Task: estimate the RPBE on r2SCAN geometries result for a Pt atom occupying a C lattice site (Pt$_{C}$) in orthorhombic dimolybdenum carbide (space group Pbcn) (remark: not checked against measurements).
Answer: dissolution energy of Pt with bulk Pt and diamond as reference states 5.08 eV

Task: estimate the LAK on r2SCAN geometries result for a Zn atom (bonded to 4 O; 3.92 Å from the defect) at interstitial H (charge -1; as H on metal; nearest metals Ga at 1.8 Å, In at 2.1 Å, Ga at 2.5 Å, Zn at 2.6 Å and Ga at 2.6 Å) in amorphous In-Ga-Zn oxide (In:Ga:Zn = 1:3:2) (remark: such values missed their lab check; a learned potential made the glass; usually not the lowest form at this charge).
Answer: C_Q(⁶⁷Zn) 28.5 MHz

Task: estimate the harmonic transition-state theory on optB88-vdW//rev-vdW-DF2 result for the ligand-dissociation step Rh(cyclo[C(CHCH$_3$)CHCHCHCH])* ⟶ Rh* + cyclo[C(CHCH$_3$)CHCHCHCH]* at the Rh(100) surface (remark: the same calculation in rev-vdW-DF2 missed its lab check on barriers; an adsorbate's ring lies on the surface, and has nearly left its metal; DFT didn't follow the whole path).
Answer: log₁₀ of the forward rate constant k$_f$ (s⁻¹) at 200 °C 6.6, log₁₀ of the forward rate constant k$_f$ (s⁻¹) at 300 °C 7.6 and log₁₀ of the forward rate constant k$_f$ (s⁻¹) at 400 °C 8.4

Q: What does HSE give for a Si dangling bond (backed by two Si and one O) with added O near the interface of HfO2/SiO2 on Si(001) (distance from interface 1 0.6 Å, within Si, upper (001) face adjoining SiO$_2$) (remark: one site in one model; the passivant also bonds to other atoms)?
A: The total spin moment in charge state -1 is 0.00 μB, the shortest bond length of the O atom, to Si, charge state -1 is 1.596 Å and the partial charge of the oxygen atom from intrinsic atomic orbitals, charge state -1 is -0.90 e.

Task: estimate the LC-ωPBE-D3(BJ)/SMD//B3LYP-D4 with no outer waters result for the aqueous conversion of [Ru(C10H12N2O8)(H2O)]²⁻ (octahedral, singlet, ligand bound by 2 amine N and 3 carboxyl O) to [Ru(C10H12N2O8)]²⁻ (octahedral, singlet, ligand bound by 2 amine N and 4 carboxyl O) (balanced by liquid water; ligand, in any protonation state: ethylenediaminetetraacetate) (remark: not checked against measurements).
Answer: standard Gibbs energy change at 25 °C -14.0 kJ/mol

Q: What does r2SCAN+rVV10 give for the band of the up-and-down vibration of H bonded to three Mo (mixed with the in-plane vibration of H bonded to three Mo; one mode per cell) at the reacting site after the step aniline → NHPh* + H* (aniline dissociates at a bond to H) on pristine Mo(110) slab (simulation cell of 1.1 nm²) (remark: not checked against measurements; the product may have lower forms)?
A: The surface-normal component of the infrared intensity per cell is 0.3 km/mol.

Task: estimate the binary-encounter-Bethe (BEB) theory on G0W0 levels//ωB97X-D3(BJ) result for gaseous TiF3 (name: titanium trifluoride) (remark: not checked against measurements).
Answer: 70 eV total electron ionisation (EI) cross-section 6.39 Å², 100 eV total electron ionisation (EI) cross-section 6.87 Å², 200 eV total electron ionisation (EI) cross-section 6.34 Å², 500 eV total electron ionisation (EI) cross-section 4.22 Å² and 1000 eV total electron ionisation (EI) cross-section 2.70 Å²

Task: estimate the r2SCAN + T-matrix result for a Sb atom occupying an Al lattice site (Sb$_{Al}$) in zinc-blende aluminum phosphide (in the q = +2 charge state) (remark: not checked against measurements; the defect's scattering is probably a little low; a charged defect's resonance can depend on the cell's size).
Answer: lowest resonance frequency in phonon scattering from the phase shifts, including broad resonances 2.9 THz

Task: estimate the PBEsol ΔSCF on r2SCAN+rVV10 geometries result for a Cl atom (in BCl2; bonded to B) of the adsorbed product of the step BCl3 → BCl2* + Cl* on bare Al(111) (coverage 0.91 per nm²) (remark: not checked against measurements; the product may have lower forms).
Answer: ΔBE(Cl 2p3/2) vs. Cl bonded to B in BCl$_3$(g) (adsorbate-free surface work function Φ added) -3.76 eV

Q: What does optB88-vdW//rev-vdW-DF2 give for Mo(NH$_3$)I$_2$* → Mo(NH$_2$)I$_2$* + H* on the Mo/N-terminated β-Mo$_2$N(001) surface (remark: this method puts whole depositions too far uphill; the program warned about an electronic state)?
A: The energy of reaction with all species adsorbed separately is -0.69 eV.

Q: What does optB86b-vdW give for an α-In$_2$Se$_3$-like In$_2$S$_3$ homobilayer in AbBcA BaCcB registry (bottom layer tetrahedral side down, top layer tetrahedral side up) (P = 4 GPa along the layer normal, ABC notation starting at the bottom, uppercase for anion sites) (remark: not checked against measurements; a layer's own planes slip at some shifts, so it may keep its form only by symmetry)?
A: The calculated band-gap energy is 0.6 eV.

Q: What does HSE give for H interstitial near the m-ZrO$_2$(001)/a-SiO$_2$ interface (6.8 Å inside a-SiO$_2$ from interface 2, coordinated by 1 O (q = +1) or 1 Si (q = -1)) (remark: one site in one model; its depth differs with its charge)?
A: The total spin moment in charge state +1 is 0.00 μB, the shortest bond length of the H atom, to O, charge state +1 is 0.973 Å and the partial charge of the hydrogen atom from intrinsic atomic orbitals, charge state +1 is 0.44 e.

Task: estimate the r2SCAN ΔSCF on r2SCAN+rVV10 geometries result for a C atom (bonded to 3 H and Pt, and to Ta of the surface) of intact adsorbed Pt(MeCp)Me3 on TaN(100) (cubic, clean, distorted) (surface coverage 0.65 nm⁻²) (remark: its lab check passed, but had no case like this; the thin slab distorts; the surface is metastable, as it has a lower form; partly dissociated, with a bond stretched by over 18%; the slab is probably too thin, so it may be 0.4 eV off).
Answer: C 1s binding energy (referenced to the Fermi level, calibrated to one measured line) 284.05 eV

Task: estimate the r2SCAN+rVV10 result for the reaction WF5* → WF4* + F* (further dissociation; following WF6 → WF5* + F*; the grafted W is bonded to one Ge of the surface) on bare Ge(100) with asymmetric dimers in a p(2×2) arrangement (surface supercell of 1.28 nm²) (remark: not checked against measurements).
Answer: E$_{rxn}$ 0.23 eV and reaction energy for forming the product at the most favorable site found 0.12 eV

Task: estimate the LC-ωPBE-D3(BJ)/SMD//B3LYP-D4 result for H$_3$PO$_4$ + SnF$_3$(OSi(OH)$_3$) → SnF$_3$(OP(O)(OH)$_2$) + Si(OH)$_4$ (aqueous phase) (1 M undissociated species in pure water, implicit solvent only) (remark: checked against only a few measurements).
Answer: Gibbs free energy change for the reaction at 25 °C 5.5 kJ/mol

Q: What does r2SCAN+rVV10 on r2SCAN geometries give for sp²-bonded a-BN with one extra Ag atom (q = +1, E$_F$ = E$_g$/2 above the VBM, average of the lowest-energy sites of all cells) (remark: not checked against measurements; the glass is a bond-switching model; the glass settled further in some cells)?
A: The E$_{sol}$ vs. bulk Ag is 1.20 eV and the solution energy with a gas-phase Ag atom as reference is -1.97 eV.